DFT results

HSE06 on r2SCAN geometries gives an In atom (bonded to 5 O; to 4 O without the defect; 2.72 Å from the defect) at an O vacancy holding one H (charge -1; as H on metal; the missing O was bonded to 4 In; nearest metals In at 1.9 Å, In at 2.0 Å, In at 2.5 Å, In at 2.7 Å and Ga at 3.6 Å) in low-density a-InGaZnO₄ model with ρ = 5.53 g·cm⁻³ (remark: such values missed their lab check, which had only other elements; a learned potential made the glass; metals trap two of the electrons, and in HSE06 such forms are almost never as stable as charge +1; includes a lasting rearrangement of the glass; the sign means little, as η is near 1) a QCC C_Q for In-115 of 181 MHz.
r2SCAN with semicore states predicts that an In atom (bonded to 6 O at 2.14 to 2.30 Å) in amorphous InGaZnO_x (In/Ga/Zn molar ratio 2/2/1) (sample 1, generated by quenching, no defect introduced) (remark: such values missed their lab check, which had only other elements; a learned potential made the glass) has a QCC C_Q for In-115 of 173 MHz.